Compound, Symmetry, Case, Functional, Remark, Result
bare hexagonal La2O3(0001), -, "band of the La-O stretch of O bonded to La and Mo (mixed with the antisymmetric La-O stretch of O bonded to three La and Mo; the lower in wavenumber of 2 such; 2 modes per cell) at the reacting site after the step MoO2Cl2 → MoO2Cl* + Cl*, 1.2 nm² cell", rev-vdW-DF2, such values missed their lab check in r2SCAN+rVV10; the product may have lower forms, intensity-weighted average harmonic wavenumber 317 cm-1
aqueous [Co(C10H13N2O8)(H2O)]⁻, -, "distorted octahedral, quartet, ligand bound by 2 amine N and 3 carboxyl O, protonated at carboxyl O; ligand, in any protonation state: ethylenediaminetetraacetate", ωB97M-V/SMD//B3LYP-D4 with no outer waters, -, IAO partial charge of Co 1.36 e; intrinsic atomic orbital charge on the ethylenediaminetetraacetate ligand -2.39 e; IAO charge on the water ligand 0.03 e; IAO partial charge of the most positively charged hydrogen atom 0.435 e; spin population on Co 2.76
rutile (TiO2), -, "Y substitutional on Ti, total magnetization (μB): 1 for q = 0, 0 for q = -1", DD-r²SCAN, depends on the cell's size; the host itself traps this carrier about as well, acceptor ionization energy (-1/0) 0.36 eV; transition level ε(-1/0) measured down from the CBM 3.12 eV
hydroxylated (0001) slab of wurtzite ZnO (bridging OH: 5.6 nm⁻²), -, "Zn atom (in C2H5Zn; bonded to C, and to 2 O of the surface) of reacted ZnEt2 (split into C2H5Zn (on O) and C2H5 (on Zn)), surface coverage 0.92 nm⁻²", r²SCAN ΔSCF on r²SCAN+rVV10 geometries, "its lab check passed, but had no case like this; the slab has an unscreened polarization field; other products may be lower", final-state relaxation term in BE(Zn 2p3/2) − BE(substrate Zn 2p3/2) 0.12 eV
a-Si:H with C_H = 10 at.% (simulation cell: H12Si108), -, "reaction Si-H + HCl → Si-Cl + H2 of one molecule with one Si-H bond, at one 1.49 Å bond picked as typical, with the attacked Si bonded to 2 H and 2 Si, and the leaving H to 1 Si, with the molecule beside it, before it reacts", r²SCAN+rVV10, a learned potential made the glass, distance between the attacked Si and the leaving H 1.54 Å; separation between the Si under attack and the incoming molecule's Cl 3.30 Å; Cl(molecule)–H(transferred) distance 1.40 Å; internuclear distance r between the leaving and transferred H atoms 1.09 Å
TiSi2, Fddd, "substrate-free layer, 0.87 nm thick, parallel to the (111) plane, a < b < c setting, 14 atomic layers, Si-terminated on both faces with the cut 0.28 Å above the next Si layer, ordered Cl adlayer of 4.4 atoms/nm² on the top face, 300 K, current along [1-10]", r2SCAN meta-GGA, not checked against measurements, G_ball/W (ΔEF = -0.2 eV) 5.35 G₀/nm; G_ball/W (ΔEF = -0.1 eV) 3.86 G₀/nm; G_ball/W (ΔEF = +0.1 eV) 4.42 G₀/nm; G_ball/W (ΔEF = +0.2 eV) 3.92 G₀/nm
clean Ru(0001), -, "band of the skeletal bend at CH bonded to two C and Ru (mixed with the bend of CH bonded to two C and Ru; the highest in wavenumber of 4 such; 2 modes per cell) at the reacting site after the step RuCp2 → C10H9Ru* + H* (RuCp2 dissociates at a C-H bond of a ring), cell area 1.0 nm²", r²SCAN+rVV10, such values missed their lab check in r2SCAN+rVV10; the product may have lower forms, intensity-weighted average harmonic wavenumber 841 cm-1
amorphous In2O3, -, "In atom (bonded to 6 O; 3.70 Å from the defect) at an O vacancy holding one H (charge +1; as H on metal; the missing O was bonded to 4 In; nearest metals In at 2.3 Å, In at 2.4 Å, In at 2.5 Å, In at 2.6 Å and In at 3.5 Å)", r2SCAN meta-GGA, "not checked against measurements; a learned potential made the glass; without the cell's charged background, about 0.2 eV higher per unit of positive charge; with the core hole its sign may differ", "In 1s binding energy shift in the initial-state approximation, relative to the In mean in the pristine film 0.18 eV; In 1s BE shift (initial state only, same atom, defective minus pristine) 0.07 eV"
Mo3Al, Pm-3n, "V_Mo–Ar complex, Ar in V_Mo (6 Mo, 4 Al nearby), solution energy with vacancy formation, μ_Ar = Ar gas, μ_Mo = elemental Mo", r2SCAN meta-GGA, not checked against measurements, dissolution energy neglecting zero-point vibrations 9.43 eV; heat of solution with zero-point correction 9.47 eV
wet-etch step in which HF in water breaks the Mo-O bond of the MoO3 cluster model MoO2(OH)-OMoO2OH, -, "1 further explicit water, [etchant] = 1 M, path with the metal binding the incoming group first", PBE0-D3(BJ)/SMD//B3LYP-D4, "this method missed its lab check; includes the metal's uptake of water; the metal may hold too few waters; forms with a further bridge, which can be much lower, were left out", "reactant-complex free energy at 25 °C, referenced to the free reactants 13.3 kJ mol⁻¹; G_rel of the Mo–F bond-forming, H-transfer transition state TS1 (25 °C, zero at separated reactants) 26.1 kJ mol⁻¹; ΔG of the intermediate vs. separated reactants (bond intact, new ligand other than H2O on the metal, 25 °C) -7.4 kJ mol⁻¹; product-complex free energy at 25 °C, referenced to the free reactants 23.3 kJ mol⁻¹"
(110) surface of MgF2, -, "reaction Mg* + N2H4(g) → Mg(N2H4)* at a top Mg atom (originally bonded to 5 F), 1.58 nm² surface cell", RPBE//r²SCAN+rVV10, not checked against measurements, ΔE_rxn for the ligand-uptake step -1.22 eV
polar orthorhombic (Pca21) HfO2 with Sr on 6.25% of the cation sites and compensating vacancies on 3.12% of the O sites, -, "clamped to the polar phase's (111) plane at 0% biaxial strain, in its own lowest orientation, one quasi-random Hf30Sr2O62 cell", r²SCAN+rVV10, not checked against measurements, computed band-gap energy (counting any defect levels) 4.1 eV